Sr2Cu4AsSb3 (P-4m2) was studied in BEEF-vdW, where its density of states within about 0.4 eV of the Fermi level equals 0.309 states/eV per atom.
Bromine on the sulfur site (site 3 of 6) in ordered SnS1.5Te0.5 (P3m1, no. 156) (1 in every 18 substituted) was studied in vdW-DF2, where its density of states within about 0.4 eV of the Fermi level equals 0.319 states/eV per atom.
Within DFT (LDA), cobalt on the rhodium site in V6RhPt (Pm-3, no. 200) (1 in every 4 substituted) is found to have a density of states within about 0.4 eV of the Fermi level of 1.174 states/eV per atom.
Within HSE06+D3(BJ), O substituting for Se (site 6 of 6) in Hf4SSe6Te (P3m1) (1 in 24) (remark: doubtful) is found to have a density of states within about 0.4 eV of the Fermi level of 0.091 states/eV per atom.
Within DFT-PBEsol, a neutral ruthenium-on-lithium antisite in LiRuO3 (C2/m, no. 12) (30-atom supercell) is found to have a density of states within about 0.4 eV of the Fermi level of 0.525 states/eV per atom.
Within DFT (LDA), Nb4AlC3 (P63/mmc) is found to have a density of states within about 0.4 eV of the Fermi level of 0.313 states/eV per atom.
Lead on the magnesium site in BaCa4Mg (P4/mmm, no. 123) (1 in every 4 substituted) was studied in r²SCAN-L, where its density of states within about 0.4 eV of the Fermi level equals 1.118 states/eV per atom.
NbV4Pt5 (P4/mmm, no. 123) was studied in DFT-PBEsol, where its density of states within about 0.4 eV of the Fermi level equals 0.792 states/eV per atom.
Within DFT-r2SCAN, ordered Hf0.5Zr2.5Ru2 (P4/mmm, no. 123) is found to have a density of states within about 0.4 eV of the Fermi level of 0.551 states/eV per atom.
Cu substituting for Ru (site 4 of 10) in MoRu5Co (P3m1) (10% Cu) was studied in DFT-r2SCAN, where its density of states within about 0.4 eV of the Fermi level equals 0.944 states/eV per atom, its spin polarisation near the Fermi level equals -4.07 %, its net spin moment of the cell equals 3.101 μB and its largest spin moment on one atom equals 1.770 μB.
A neutral missing zinc atom in MoZn3 (Pm-3m, no. 221) (32-atom supercell) was studied in DFT-HSE06, where its density of states within about 0.4 eV of the Fermi level equals 0.203 states/eV per atom.
Within DFT-r2SCAN, lead on the niobium site in ordered Ta0.5Nb0.5W (F-43m, no. 216) (1 in every 8 substituted) (remark: doubtful) is found to have a density of states within about 0.4 eV of the Fermi level of 0.677 states/eV per atom.
Nitrogen on the oxygen site in Ti6CO2 (P-31m, no. 162) (1 in every 6 substituted) was studied in LAK, where its density of states within about 0.4 eV of the Fermi level equals 0.731 states/eV per atom.
A neutral silicon-on-iridium antisite in SrIrSi (P4/nmm, no. 129) (24-atom supercell) was studied in BEEF-vdW, where its density of states within about 0.4 eV of the Fermi level equals 0.526 states/eV per atom.
Antimony on the germanium site in YPdZnGe2 (I-4m2, no. 119) (1 in every 10 substituted) was studied in r²SCAN+D3(BJ), where its density of states within about 0.4 eV of the Fermi level equals 0.206 states/eV per atom.
Within BEEF-vdW, AlB2-type TaB2 (P6/mmm, no. 191) is found to have a density of states within about 0.4 eV of the Fermi level of 0.337 states/eV per atom.